DFT-r2SCAN run on alpha-quartz SiO2 (P3_221), Hf dopant on a Si site, most stable configuration of each charge state (remark: not checked against measurements) finished: lowest principal value of the elastic dipole (positive if it expands the crystal) (charge 0) = 0.5 eV, middle principal value of the elastic dipole (positive if it expands the crystal) (charge 0) = 5.1 eV, highest principal value of the elastic dipole (positive if it expands the crystal) (charge 0) = 9.9 eV
DD-r2SCAN run on wurtzite GaN, W dopant on a Ga site, most stable configuration of each charge state (remark: not checked against measurements) finished: lowest principal value of the elastic dipole (positive if it expands the crystal) (charge +2, Fermi level at the valence band top) = 1.8 eV, middle principal value of the elastic dipole (positive if it expands the crystal) (charge +2, Fermi level at the valence band top) = 9.7 eV, highest principal value of the elastic dipole (positive if it expands the crystal) (charge +2, Fermi level at the valence band top) = 12.0 eV